Calculated properties

aqueous-phase Ge–Si bond scission by HF + H₃O⁺ in the SiGe model cluster GeH₂(SiH₃)-SiH₃, 3 further explicit waters, etchant at 1 mol/L, its parts already together, direct path with no adduct | r2SCAN-D4/SMD//B3LYP-D4 (remark: this method missed its lab check; ωB97M-V's barriers for Ge and SiGe are far above those from measured etch rates) | activation free energy at 25 °C (largest rise from the reactants or any earlier minimum) 244.3 kJ/mol | decadic logarithm of the Eyring–Polanyi rate per bond in s⁻¹ at 25 °C with the pre-formed etchant complex at 1 mol dm⁻³ -30.0